Simulation summary

At the DFT (r2SCAN) level, a (10-10)-oriented surface of NiAs-type SnCu (3.5 Å film) shows a work function of 4.36 eV.

According to DFT (r2SCAN), a (001)-oriented surface of bcc Sr (11.7 Å film) has a work function of 2.53 eV. Experimentally, Sr (phase not stated) has a work function of 2.59 eV (polycrystal, not well substantiated, thermionic).

At the DFT-PBE level, a (0001)-oriented surface of corundum-type V2O3 (4.8 Å film) shows a work function of 3.23 eV. In experiments on V2O3 (R-3c), the work function is 4.9 eV (photoemission spectroscopy).

At the DFT (r2SCAN) level, the (110) surface of rock-salt InN (Fm-3m) (8.2 Å film) shows a work function of 4.47 eV.

According to DFT-PBE, a (11-20)-oriented surface of Ti4Al2CN (No. 164) (7.6 Å film) has a work function of 3.26 eV.

At the DFT-PBEsol level, a (110)-oriented surface of rock salt CdS (5.7 Å film) shows a work function of 4.91 eV. In the lab, CdS (P63mc) shows a work function of 4.7 eV.

According to r²SCAN+rVV10, a (001)-oriented surface of Ni2Cu3 (No. 12) (8.0 Å film) has a work function of 4.49 eV.

According to WC, a (110)-oriented surface of RuAl2 (No. 139) (8.8 Å film) has a work function of 4.52 eV.

At the DFT-PBE level, a (110)-oriented surface of LiPdGa2 (No. 225) (4.4 Å film) shows a work function of 3.94 eV.

At the DFT-PBEsol level, a (100)-oriented surface of FeCo4 (No. 12) (3.6 Å film) shows a work function of 4.73 eV.

According to DFT-PBE, the (100) surface of MnP (Pnma) (5.2 Å film) has a work function of 4.67 eV.

According to r²SCAN+SOC, a (001)-oriented film of RuCoSi2 (about 9 Å thick) has a work function of 4.46 eV.

At the r²SCAN+D3(BJ) level, a free-standing 2D crystal of α-AgF2 (2 layers) shows a work function of 6.95 eV.

At the DFT-PBEsol level, a (001)-oriented surface of rock salt ScBi (18.0 Å film) shows a work function of 4.22 eV.

According to DFT (LDA), a (001)-oriented film of MoPt2 (about 12 Å thick) has a work function of 5.74 eV.

According to DFT-PBEsol, the (001) surface of rock-salt ZrN (Fm-3m) (9.1 Å film) has a work function of 2.20 eV. Measurements on ZrN (Fm-3m) find a work function of 3.9 eV.